Simulation summary

## tetragonal indium gold antimonide (InAuSb<sub>2</sub>) (P-4m2)
GGA-PBEsol results
mean atomic volume: 31.1 Å^3/atom